Calculated properties

Stillinger-Weber (force field) run on MoSe2, sheet, +0.5% biaxial strain in its plane (remark: without LO-TO splitting) finished: highest Γ-point phonon frequency = 404 1/cm
PET-OMat-S (machine-learned potential) run on cubic Pd₅Hf in F4̄3m, No. 216 (remark: without LO-TO splitting) finished: highest Γ-point phonon frequency = 337 1/cm
MACE-MPA-0 (machine-learned potential) run on monoclinic NbTi₂N₃ in C2/m, No. 12 (remark: without LO-TO splitting) finished: highest Γ-point phonon frequency = 561 1/cm
DFT (r2SCAN) run on Hf3N4 in Fd-3m (remark: without LO-TO splitting) finished: highest Γ-point phonon frequency = 818 1/cm
PET-MAD-S 1.6+D3(BJ) (machine-learned potential) run on In2Ga2SSe3 in P3m1, -1% biaxial strain in the (0001) plane (remark: without LO-TO splitting) finished: highest Γ-point phonon frequency = 311 1/cm
EAM (force field) run on monoclinic Mo₃W₂Ta₂ in C2/m, No. 12 (remark: without LO-TO splitting) finished: highest Γ-point phonon frequency = 244 1/cm
PET-MAD-S 1.6 (machine-learned potential) run on tetragonal AuCd₂ in I4/mcm, No. 140 (remark: without LO-TO splitting) finished: highest Γ-point phonon frequency = 194 1/cm
revPBE run on cubic PtCo in Pm3̄m, No. 221 (remark: without LO-TO splitting) finished: highest Γ-point phonon frequency = 189 1/cm
DFT-PBE run on SnTiSSe₃, nanosheet, +2% uniaxial strain along a shortest lattice vector, other dimensions held (remark: without LO-TO splitting) finished: highest Γ-point phonon frequency = 323 1/cm
MACE-MPA-0 (machine-learned potential) run on monoclinic Ag₃Na₃Li₂Se₄ in Cm, No. 8 (remark: without LO-TO splitting) finished: highest Γ-point phonon frequency = 249 1/cm
PET-OMAD-S (machine-learned potential) run on Pb3HgSnS5 in I4mm (remark: without LO-TO splitting) finished: highest Γ-point phonon frequency = 260 1/cm
PET-OMAD-S (machine-learned potential) run on osbornite (titanium mononitride), +1.5% uniaxial strain along [111] (remark: without LO-TO splitting) finished: highest Γ-point phonon frequency = 529 1/cm
MACE-MPA-0 (machine-learned potential) run on beta-lithium aluminide (remark: without LO-TO splitting) finished: highest Γ-point phonon frequency = 353 1/cm
PET-OMAD-S (machine-learned potential) run on ZrTaMoSi6 in P2 (remark: without LO-TO splitting) finished: highest Γ-point phonon frequency = 395 1/cm
SevenNet-0 (machine-learned potential) run on tetragonal Bi₄Cr₂CaSr in P4mm, No. 99 (remark: not the ground state; without LO-TO splitting) finished: highest Γ-point phonon frequency = 139 1/cm
DFT-PBE run on trigonal Cd₄SeTe₃ in P3m1, No. 156, -1% biaxial strain in the (0001) plane (remark: without LO-TO splitting) finished: highest Γ-point phonon frequency = 175 1/cm